Calculated properties

crystal & system & theory & remark & log10 of the equilibrium fractional coverage by the intact molecule at 250 °C, ignoring reactions \\
\hline
W(110) + (2×1)-O(3-fold hollow) at θ = 1/2 & tetrakis(dimethylamido)hafnium adsorbed on a full inhibitor layer of aniline (bound by aniline → C6H6N* + ½ H2; 3.5 per nm²), 1.70 nm² cell, gas at 10 Pa & transition-state theory on r2SCAN+rVV10 & not checked against measurements; with estimated vibrations & -9.7 \\
amorphous SiO$_2$ with 4.1 OH/nm² & tricarbonyl(trimethylenemethane)ruthenium adsorbed on a full inhibitor layer of phenylphosphonic acid (bound by PhPO3H2 + OH* → PC6H6O3* + H2O; 3.4 per nm²), 1.45 nm² cell, gas at 10 Pa & transition-state theory on ωB97M-V//r2SCAN+rVV10 & not checked against measurements; one patch of a glass that a learned potential made; the slab has a lower form; with estimated vibrations & -8.1 \\
amorphous HfO$_2$ with 6.7 OH/nm² & H2O adsorbed on a full inhibitor layer of butyltrihydroxysilane (bound by Si(nBu)(OH)3 + OH* → SiC4H11O3* + H2O; 4.2 per nm²), 1.19 nm² cell, gas at 10 Pa & transition-state theory on HSE06-D3(BJ)//r2SCAN+rVV10 & r2SCAN+rVV10 missed its lab check on layers' densities and losses; one patch of a glass that a learned potential made; the reference surface relaxed to a lower form & -5.4 \\
clean Ru(0001) & HfCl4 adsorbed on a full inhibitor layer of CF3C2H4SH (bound by CF3C2H4SH → C3H4SF3* + ½ H2; 5.7 per nm²), less one molecule per cell,, 1.57 nm² cell, gas at 10 Pa & transition-state theory on r2SCAN+rVV10 & not checked against measurements; the reference layer relaxed to a lower form; with estimated vibrations & -9.3 \\